Computed values

* monoclinic PI<sub>4</sub>Cl<sub>3</sub> [P2<sub>1</sub>/m]: r2SCAN+D4 E<sub>form</sub> -0.37 eV per atom
* tetragonal GaCo<sub>2</sub>Fe<sub>5</sub> [P4/mmm]: r²SCAN maximum magnetic moment on an individual atom 2.89 μB, saturation magnetization 2.13 T, magnitude of the spin polarisation of the Fermi-level density of states 53 %, energy change from FM to the most stable non-FM ordering 200 meV per magnetic atom
* monoclinic AsTeS [P2<sub>1</sub>/c]: r2SCAN+D4 calculated direct gap E<sub>g</sub>^dir 0.61 eV
* huntite-type lanthanum ferroborate: r2SCAN+U maximum magnetic moment on an individual atom 4.03 μB, saturation magnetization 0.00 T, energy change from FM to the most stable non-FM ordering -18 meV per magnetic atom
* Ca2Eu2Sb2O [I4/mmm]: r2SCAN+rVV10 (remark: the magnetic order is undecided) maximum magnetic moment on an individual atom 6.80 μB, saturation magnetization 0.88 T, magnitude of the spin polarisation of the Fermi-level density of states 95 %, energy change from FM to the most stable non-FM ordering 1 meV per magnetic atom
* trigonal GeAs<sub>2</sub> (germanium diarsenide) [P-3m1]: r²SCAN calculated E<sub>g</sub> 0.00 eV [expt.: GeAs2 (orthorhombic GeAs2 type, Pbam): band gap 1.06 eV]
* orthorhombic ZrB (zirconium monoboride) [Cmcm]: r²SCAN maximum magnetic moment on an individual atom 0.09 μB, saturation magnetization 0.10 T, magnitude of the spin polarisation of the Fermi-level density of states 33 %, energy change from FM to the most stable non-FM ordering 3.1 meV per magnetic atom
* rhombohedral ordered Li<sub>4</sub>Sn<sub>0.5</sub>Si<sub>0.5</sub> [R3m]: r²SCAN modulus of rigidity (G) 20 GPa, E-modulus 47 GPa